Calculated properties

Compound; Symmetry; Case; Theory; Remark; Result
clean Ru(0001); -; "reaction Ru(cymene)(chd) → Ru(cymene)* + chd* (Ru(cymene)(chd) = (1,3-cyclohexadiene)(p-cymene)ruthenium) at a full inhibitor layer of aniline (bound by aniline → C6H6N* + ½ H2; 1.9 per nm²), 1.57 nm² cell, gas at 10 Pa"; transition-state theory on r2SCAN+rVV10; "not checked against measurements; a spectator ligand has slipped on or left its metal; from a constrained structure, not a true saddle; the product can fall back, so it assumes a further step that takes 1 s; with estimated vibrations"; "base-10 logarithm of the per-site net rate in s⁻¹ at 150 °C, assuming no competing reactions -15.9; base-10 logarithm of the per-site net rate in s⁻¹ at 250 °C, assuming no competing reactions -15.7; base-10 logarithm of the per-site net rate in s⁻¹ at 350 °C, assuming no competing reactions -15.6"
gas-phase dissociation Zr(MeCp)Me(OMe) → Zr(MeCp)Me + OCH3; -; -; PBE0-D3(BJ)//ωB97X-D3(BJ); not checked against measurements; 0 K bond dissociation energy 4.90 eV
m-HfO2; -; Y_Hf defect, charge -1; r²SCAN; -; "Y–O distance to the 2 nearest O neighbors 2.16 Å; Y–O bond-stretching stiffness for each of the 2 O atoms closest to Y 6.5 eV/Å²; Y–O distance (3rd nearest O atom) 2.23 Å; Y–O stretching force constant for the 3rd nearest O atom 4.8 eV/Å²; interatomic distance r(Y–O) to the 4th closest O atom 2.27 Å; Y–O stretching force constant for the 4th nearest O atom 3.4 eV/Å²"
fluorine interstitial (F_i) in amorphous In-Ga oxide with In:Ga = 1:5; -; at a site where it rests at charge -1 as a fluoride ion, with F bonded to Ga at 1.96 Å, In at 2.23 Å, Fermi level at the conduction band minimum, against ½F2; HSE; "a learned potential made the glass; not checked against measurements; one site in one model"; E^f (q = -1) -3.24 eV
antipolar orthorhombic Hf0.5Zr0.5O2 (space group Pbca) in which aluminum substitutes for 12.5% of the cations and fluorine for 6.25% of the anions; -; stress-free, one quasi-random Hf14Zr14Al4O60F4 cell; r2SCAN+rVV10; -; "O effective coordination number 3.3; average bond length of O 2.097 Å; F effective coordination number 2.1; average bond length of F 2.131 Å"
alpha-Al2O3; -; Ge_Al defect, charge +1, no free-carrier scattering, 1e20 defects/cm³, averaged over directions; HSE06 (partly with r2SCAN force constants) + T-matrix and Boltzmann transport; the same calculation in r2SCAN missed its lab check on dopants that give free carriers; κ_lat at 300 K with the defects modeled as pure mass disorder 32.4 W/mK
wurtzite AlN; P63mc; Sn on Al's site, net spin 0 μB at charge +1 and 1 μB at charge 0; DD-r2SCAN; one charge is never the lowest (negative U); "(+/0) charge transition level above the VBM 5.24 eV; (+/0) charge transition level below the CBM 1.41 eV"
gaseous [BMe2(SH)]2; -; -; PBE0-D3(BJ); -; "μ 1.45 D; E_HOMO -7.71 eV; calculated ΔE_HOMO-LUMO 7.23 eV; zero-point vibrational energy 468.5 kJ/mol; standard molar entropy at 298 K 430 J/(mol K); harmonic ν̃ of the most intense IR band 1013 cm-1"